DFT results

[GGA-PBEsol] monoclinic Al1 Cu1 S1 Te1 (Cc), substitutional Sb on the Te site, 1 out of 8 (remark: doubtful: the moment doesn't fit the electron count, so bands are partly filled on this k-mesh): calculated widest DOS gap near the Fermi level E_F = 1.190 eV, calculated occupied-unoccupied gap = 0.000 eV
[HSE] orthorhombic Ge8 Si7 Sn1 (Pmm2), neutral Si on the Ge site (site 3 of 6), 32-atom supercell: calculated widest DOS gap near the Fermi level E_F = 0.859 eV, calculated occupied-unoccupied gap = 0.859 eV
[vdW-DF-cx] trigonal Bi2 O6 Sr1 (P-31m): calculated widest DOS gap near the Fermi level E_F = 1.208 eV, calculated occupied-unoccupied gap = 1.208 eV [expt.: optical gap = 2.0 eV (diffuse reflectance)]
[HSE] hexagonal Be1 Cr1 La3 S7 (P63), neutral La vacancy, 24-atom supercell (remark: not the ground state; doubtful: the moment doesn't fit the electron count, so bands are partly filled on this k-mesh): calculated widest DOS gap near the Fermi level E_F = 1.292 eV, calculated occupied-unoccupied gap = 0.000 eV, total magnetization of the cell = 6.25 Bohr magnetons, largest local magnetic moment (spin contribution) = 3.025 Bohr magnetons
[HSE] monoclinic F3 Ge1 K1 (P21/m): calculated widest DOS gap near the Fermi level E_F = 4.598 eV, calculated occupied-unoccupied gap = 4.598 eV
[r²SCAN] magnesium aluminate spinel (Fd-3m), substitutional Ti on the Al site, 1 out of 16 (remark: doubtful): calculated widest DOS gap near the Fermi level E_F = 4.206 eV, calculated occupied-unoccupied gap = 0.616 eV
[r²SCAN] orthorhombic Ba2 Mg1 P2 (Ibam), substitutional O on the P site, 1 out of 12: calculated widest DOS gap near the Fermi level E_F = 1.007 eV, calculated occupied-unoccupied gap = 0.000 eV
[HSE] monoclinic As3 Be2 Ge2 P1 (C2), substitutional Pb on the Ge site, 1 out of 8: calculated widest DOS gap near the Fermi level E_F = 1.098 eV, calculated occupied-unoccupied gap = 1.098 eV